Simulation summary

| compound | symmetry | system | theory | result | measured |
|---|---|---|---|---|---|
| rhombohedral AlLaO3 | - | constrained to the AlInO3 lattice | DFT (PBEsol) | electron band mass 0.49 m0 | - |
| rhombohedral LiBiO3 | R3c | constrained to the LiNbO3 lattice | DFT (PBE) | calculated minimum direct energy gap 1.179 eV | unstrained LiBiO3 (Pccn): optical gap = 1.8 eV (diffuse reflectance) |